DFT results

- HfO2 on Si(001), O atom (bonded to 3 Hf at 2.04 to 2.07 Å; 2.6 Å from the defect's centre; 3.6 Å into the amorphous HfO2 from the interface) at an O vacancy (charge 0; 5.3 Å into the amorphous HfO2 from the interface) in a stack: PBEsol ΔSCF on HSE06 geometries (remark: atoms' shifts narrowly missed their lab check; one small model of the interface) defect-induced shift in the O 1s binding energy of the same atom 0.07 eV, initial-state component of the O 1s CLS vs. the same atom in the defect-free cell 0.14 eV, ΔEB^final(O 1s), screening term only, vs. the same atom without the defect -0.07 eV
- (Ca, Hf) co-doped layered hexagonal AlN with 16.7% Ca and 16.7% Hf on the cation sites, layers held flat, in-plane cell vectors of the wurtzite phase's (0001) plane scaled by 0% biaxial strain, one special quasi-random Al32Ca8Hf8N48 cell: r2SCAN+rVV10 effective coordination number around N 3.2, average first-shell bond length of N 1.902 Å
- Mg/Si co-substituted wurtzite GaN with cation-site fractions of 8.33% Mg and 8.33% Si, (0001) epitaxial film, biaxial strain of 0%, alloy modelled by one Ga40Mg4Si4N48 SQS, spatially uniform P reversal passing through hexagonal BN-like layers: r2SCAN+rVV10 volume per cation at the transition state 21.55 Å3, (c/a)_TS 1.563, calculated band gap Eg (at the transition state) 2.24 eV
- 4H-SiC (P63mc), Re on Si's site, 4H polytype, charge -1, on the Si site with 4 C at 1.89 to 1.90 Å, atom: C with 3 Si at 1.83 Å and 1 Re at 2.03 Å, 2.0 Å from the defect: PBEsol ΔSCF on r2SCAN geometries (remark: such values missed their lab check) C 1s binding energy shift with respect to the corresponding site in the pristine bulk -0.79 eV, ΔEB(C 1s) relative to the perfect-crystal C site average -0.82 eV
- clean Al(111), ordered monolayer of the phosphonic acid C12H24F3O3P (R-PO(OH)2 → RPO3H* + ½ H2, R = 12,12,12-trifluorododecyl), coverage 3.63 molecules nm⁻², 1 per surface cell: rev-vdW-DF2 (remark: not checked against measurements) work function of the unfunctionalized surface 4.30 eV
- Ru(acac)2(CO)2 adsorbed on Al-terminated RuAl(100) precovered with 1.9 CH3CH(CH2)CH3 per nm², 1.61 nm² cell, acac: acetylacetonate: rev-vdW-DF2 (remark: this method missed its lab check on clean surfaces) Ead (negative = bound) -4.40 eV, adsorption energy difference from the bare surface (positive if weaker) 0.11 eV
- bare Co(0001), band of the Mo-Cl stretch of Cl bonded to two Co and Mo (one mode per cell) at the reacting site after the step MoCl5 → MoCl4* + Cl*, 0.8 nm² cell: rev-vdW-DF2 (remark: such values missed their lab check in r2SCAN+rVV10; the product may have lower forms) harmonic frequency ω 302 cm^-1
- polar orthorhombic (Pca21) Hf0.5Zr0.5O2 with Sr on 3.12% of the cation sites and compensating vacancies on 1.56% of the O sites, (001) film at -1% biaxial strain, one quasi-random Zr16Hf15SrO63 cell, uniform polarization reversal with oxygen crossing the cation planes, through Pbcm: r²SCAN (remark: not checked against measurements) polarisation switching barrier 153.8 meV per formula unit, E_reversed − E_initial (dopants fixed in place) 0.8 meV per formula unit, Psp (half the switching charge along c) 65.4 μC/cm²
- Si–C bond cleavage by aqueous HF2⁻ in the low-k organosilicate cluster model Si(OH)3-CH3, without additional explicit water molecules, etchant 1 mol L⁻¹, associative route: LC-ωPBE-D3(BJ)/SMD//B3LYP-D4 (remark: this method missed its lab check; B3LYP-D4 and ωB97M-V disagree, so the saddle may be misplaced; with so few waters the barrier may be far off) overall free-energy barrier ΔG‡ (25 °C, largest climb from the reactants or any earlier minimum) 149.5 kJ mol⁻¹, log10(k_Eyring/s⁻¹) per bond at 25 °C with 1 mol/L etchant -13.4
- gas-phase protonolysis TS for W(CH3)6 + N2H4 → W(NH2NH)(CH3)5 + CH4, singlet reaction channel: ωB97X-D3(BJ) forming H–C bond length 1.48 Å, forming-bond H-C Mayer BO 0.40
- Ni1 Si2 (Fm-3m), H_i diffusion: RPBE on rescaled r2SCAN geometries (remark: not checked against measurements; reaching this path from the most stable site may cost more) migration barrier for 3D diffusion without ZPE correction 0.08 eV, Em for 3D diffusion (incl. r2SCAN ZPE) 0.08 eV
- Al2 Pt1 (Fm-3m), Ni diffusion via vacancies, replacing aluminum, with an aluminum-site vacancy as its partner: r²SCAN Bader charge on Ni in the most stable configuration -0.46 e, magnetic moment of Ni in the lowest-energy state 0 μ_B, defect relaxation volume in the ground state -14.3 Å3, closest Ni-Al contact in the lowest-energy structure 2.54 Å, closest Ni-Pt contact in the lowest-energy structure 2.86 Å
- Si–N bond-breaking reaction between H3PO4 and Si(NH2)2(OH)-NHSiH3 (silicon nitride in the cluster approximation) under aqueous conditions, 1 extra explicit H2O, 1 M etchant, associative mechanism: ωB97M-V/SMD//B3LYP-D4 (remark: this method missed its lab check) Gibbs energy ΔG of the post-reactive complex relative to the reactants at infinite separation (25 °C) -55.0 kJ mol⁻¹
- Ga2O3 in the amorphous state, O atom (bonded to 3 Ga; 2.46 Å from the defect) at interstitial H (charge -1; as H on metal; nearest metals Ga at 1.6 Å, Ga at 1.9 Å, Ga at 2.9 Å, Ga at 3.0 Å and Ga at 3.4 Å): LAK on r2SCAN geometries (remark: such values missed their lab check; a learned potential made the glass; usually not the lowest form at this charge; includes a lasting rearrangement of the glass) oxygen-17 quadrupolar coupling C_Q 5.21 MHz
- alpha-quartz GeO2 (P3_121), substitutional Ti impurity at the Ge site (Ti_Ge), charge +1, spin 1/2, about C1 symmetry, nucleus: O with 1 Ge at 1.76 Å and 1 Ti at 1.77 Å, 2.89 Å from the atom with the most spin: HSE06 (remark: a lower, rearranged state exists) a_iso(¹⁷O) -8.28 MHz, ¹⁷O anisotropic HFCC A_aniso (A∥ = A_iso + 2A_aniso) -10.9 MHz, ¹⁷O CQ -3.94 MHz, η_EFG 0.74, Voronoi atomic spin population ρ 0.066 electrons, integrated s spin density inside the atomic PAW sphere 0.002 electrons
- Hf1 O4 Zr1 (Pc), substitutional La impurity at the Hf site complexed with a substitutional C impurity at the O site (La_Hf–C_O), polar orthorhombic phase, Hf and Zr in alternate (001) planes, charge -1, on the O site with 2 Hf at 2.12 to 2.24 Å and 2 Zr at 2.15 to 2.26 Å, atom: O with 1 Zr at 2.02 Å, 1 Hf at 2.05 Å and 1 La at 2.29 Å, 2.3 Å from the defect: r2SCAN ΔSCF (remark: such values missed their lab check) O 1s binding energy shift with respect to the corresponding site in the pristine bulk -0.46 eV, ΔEB(O 1s) relative to the perfect-crystal O site average -0.68 eV, O 1s initial-state CLS vs. the equivalent site in defect-free bulk -0.44 eV, final-state term of the O 1s CLS (referenced to the equivalent site in the defect-free bulk) -0.02 eV
- V_O–OH complex near the Si4O5N2/Si(001) interface, d_int = 0.3 Å (in a-Si4O5N2, from interface #1): HSE06 (remark: one site in one model; a lower structure may be missing; its depth differs with its charge; not checked against measurements) Eb (positive if bound) relative to an isolated OH radical at fixed charge 0 3.39 eV, binding energy of OH relative to the free radical (positive = bound), Fermi energy at the Si gap centre 3.39 eV, binding energy (positive if bound) relative to a free OH radical, Fermi level at the CBM of Si 3.59 eV
- Mo3 Si1 (Pm-3n), S interstitial (S_i), in equilibrium with S2 at 1 bar, compound phases excluded: r²SCAN (remark: not checked against measurements) log10 of the sulfur solubility (atoms per host atom) at 100 °C -73.3, log10 of the sulfur solubility (atoms per host atom) at 400 °C -42.5, log10 of the sulfur solubility (atoms per host atom) at 800 °C -28.2
- indium zinc oxide (amorphous, 1 In per 1 Zn), O atom (bonded to 2 In and 2 Zn; 2.66 Å from the defect) at interstitial H (charge +1; as a hydroxyl; nearest metals Zn at 2.5 Å, Zn at 2.5 Å, In at 2.7 Å, In at 3.0 Å and In at 3.0 Å): LAK on r2SCAN geometries (remark: such values missed their lab check; a learned potential made the glass) oxygen-17 quadrupolar coupling C_Q -2.33 MHz
- zincblende GaAs (F-43m), Pt interstitial (Pt_i), uncharged defects, concentration 1×10^20 cm^-3: r2SCAN + T-matrix and Boltzmann transport (remark: this method missed its lab check; rough, as an atom is too loosely held to be harmonic) average phonon-defect scattering rate at 0.5 THz 130 ns⁻¹, average phonon-defect scattering rate at 1 THz 6.7 ns⁻¹, average phonon-defect scattering rate at 1.5 THz 53 ns⁻¹, average phonon-defect scattering rate at 2 THz 75 ns⁻¹, average phonon-defect scattering rate at 3 THz 93 ns⁻¹, average phonon-defect scattering rate at 4 THz 55 ns⁻¹
- c-BN, substitutional Ir impurity at the B site (Ir_B): HSE06 (remark: a charge may not be stable) q_min (lowest stable charge state) -2 e
- corundum (Al2O3), Pt interstitial (Pt_i), spin magnetic moments of 1 and 0 μB in charge states +3 and +2, respectively: HSE06 (remark: the same atoms are lower as another defect; such energies were too low in their lab check) Eem^vert (e⁻ capture, initial q = +3) 3.71 eV, vertical optical ionization energy, electron to the conduction band, initial charge state +2 6.92 eV, vertical photoluminescence energy for hole capture at charge +2 1.19 eV, vertical photoionization energy for hole emission from charge state +3 4.41 eV
- an extra C atom in amorphous Ir45Ta55, in one cell, at the highest saddle of the easiest endless path, with nearby atoms Ir 1.99, Ta 2.07, Ta 2.22, Ta 2.24, Ta 2.45 Å away: r²SCAN (remark: a learned potential made the glass; no mode is imaginary here, as the unstable one also moves the host) vibration frequency of the softest of the three carbon modes in a static host 218 cm^-1, rigid-host ν_vib(C) for the middle of the three modes 506 cm^-1, highest of the three local vibrational mode (LVM) frequencies of C in the frozen host 716 cm^-1
- amorphous Ga-Zn oxide (Ga:Zn = 1:2), Ga atom (bonded to 4 O; 3.93 Å from the defect) at an O vacancy holding one H (charge -1; as H on metal; the missing O was bonded to 1 Ga and 2 Zn; nearest metals Zn at 1.3 Å, Zn at 2.0 Å, Ga at 2.7 Å, Ga at 3.2 Å and Ga at 3.4 Å): HSE06 on r2SCAN geometries (remark: such values missed their lab check; a learned potential made the glass; metals trap two of the electrons, and in HSE06 such forms are almost never as stable as charge +1; the sign means little, as η is near 1) ⁷¹Ga quadrupolar coupling constant C_Q -17.6 MHz